Calculated properties

potassium tin arsenide (KSnAs) in P6₃mc by hybrid DFT (HSE06) => calculated smallest direct band-gap energy Eg,dir 0.92 eV
Nb4NiSi in P4/mcc, (201) surface, no spin by DFT (r2SCAN) => surface energy σ 2.69 J/m²
titanium niobium oxide (Ti₅NbO₁₂) in C2/m, neutral O vacancy defect (VO), O-rich chemical potentials by DFT (r2SCAN) => formation energy 5.20 eV
aluminum tin oxide (Al₂SnO₅) in Cmcm by an optimally tuned hybrid with spin-orbit coupling => calculated VBM–CBM gap 6.54 eV
Pd3Tl2Se2 in R-3m, (0001) surface by the study of adsorption in HSE06+D4 (starting from r2SCAN's structures) => ΔE_ads(OH) at the HSE06-D4 level 0.91 eV, oxygen adsorption energy minus OH adsorption energy from HSE06 with the D4 dispersion correction 1.37 eV
magnesium platinum silicide (Mg₂Pt₅Si₃) in P4/mbm by r2SCAN+rVV10 => density 12.02 g/cm^3, energy above the lowest-energy combination of other phases 178 meV/atom, atomization energy per atom 5.49 eV per atom, density of states at the Fermi level 0.33 per eV per atom
Sr₁₆MoSi₇O₃₂ in P1 by r2SCAN0 (remark: the magnetic order is undecided) => net magnetic moment μ 0.04 μB/atom
Ba₂O(SO₄) in P2₁/c by hybrid DFT (HSE06) => calculated VBM–CBM gap 4.97 eV
Ir32In15SiB32 in C2/m by DFT (r2SCAN) => calculated VBM–CBM gap 0.00 eV
Ba₈Ca₇CdMo₈F₅₆(0 1 0) in P1 by r2SCAN+U => surface energy σ 0.56 J/m²
calcium cobalt scandium oxide (Ca₂₄Co₅ScO₃₆) in P3̄ by r2SCAN+U => volume per atom 12.2 Å³/atom
Ag₂HgGeSe₂S₂ in C2 by hybrid DFT (HSE06) => calculated smallest direct band-gap energy Eg,dir 0.90 eV, calculated band gap with SOC 0.86 eV, density 5.92 g/cm^3, energy above the lowest-energy combination of other phases 12 meV/atom
orthorhombic Rb₂MoO₄(0 1 0) in Pnma by r2SCAN+rVV10 => surface energy σ 0.36 J/m²
barium titanium vanadium oxide (BaTiV₂O₈) in P3̄m1 by DFT (r2SCAN) => calculated VBM–CBM gap 2.67 eV
chalcopyrite-type ZnSnSb₂(1 1 1) by DFT (r2SCAN) (remark: may be polar) => surface energy σ 0.58 J/m²
intermetallic YZr₃Ir₂ in Fd3̄m by DFT (r2SCAN) => shear modulus μ 29 GPa, Young's modulus 79 GPa
copper germanide (CuGe₆₄) in R3̄m, interstitial Be (Beᵢ) by DFT (r2SCAN) (remark: with the framework broken) => binding energy (BE) of one additional Be atom -2.15 eV
intermetallic Li₂CuAl(1 0 0) in F4̄3m by DFT (r2SCAN) => surface energy σ 1.05 J/m²
BaSr2Au8Sn3 in C2/m by DFT (r2SCAN) => density 11.11 g/cm^3, energy above the lowest-energy combination of other phases 19 meV/atom, atomization energy per atom 3.65 eV per atom, density of states at the Fermi level 0.37 per eV per atom
inverse trirutile Cr₂WO₆(1 1 0) in P4₂/mnm, on: cation, u: Cr 0 W 0 by r2SCAN+U with 0 eV on Cr and 0 eV on W (remark: with the H2O split) => adsorption energy of H₂O at a cation site -2.42 eV
zinc tantalum oxide (Zn₂Ta₂O₇) in C2, without spin polarization by r2SCANh => calculated smallest direct band-gap energy Eg,dir 5.03 eV, density 7.17 g/cm^3
strontium manganese oxide (Sr₅Mn₅O₁₃) in P4/m, (1 1 0) surface plane by DFT (r2SCAN) => adsorption energy of CO at a cation site -0.24 eV
copper molybdenum oxide (Cu₂MoO₄) in P1̄ by the study of doping limits (r2SCAN, against HSE06's band edges) => n-type Fermi-level limit below EC 0.79 eV
CeMn₂Ge₄O₁₂ in P4/nbm, interstitial Cu (Cuᵢ) by r2SCAN+U (remark: may include the filling of a band) => binding energy (BE) of one additional Cu atom -0.79 eV